RbCaIrH<sub>6</sub> (space group P6<sub>3</sub>mc) / r2SCAN meta-GGA / hydrostatic piezoelectric coefficient d<sub>h</sub>: 23.2 pC/N / algebraically smallest principal piezoelectric strain constant under a polar-axis field: -2.8 pC/N / max. piezoelectric shear coefficient d<sub>shear</sub>: 27.8 pC/N / maximum thickness-shear electromechanical coupling coefficient k²: 11.2 %
SrMgF4 (space group Cmcm) / HSE06 hybrid DFT / calculated E<sub>g</sub>: 8.7 eV
NaLaAu<sub>2</sub>Sb<sub>2</sub> (space group P-3m1) / r2SCAN+rVV10 / theoretical density: 8.72 g/cm3 / E<sub>coh</sub>: 3.88 eV atom⁻¹ / DOS at E<sub>F</sub>: 0.079 per eV per atom
Th<sub>3</sub>Zr<sub>2</sub>BBi<sub>3</sub> (space group P6<sub>3</sub>/mcm) / r2SCAN+rVV10 / theoretical density: 10.97 g/cm3 / E<sub>compound</sub> − E<sub>competing</sub> phases: 71 meV per atom / E<sub>coh</sub>: 5.63 eV atom⁻¹ / DOS at E<sub>F</sub>: 0.48 per eV per atom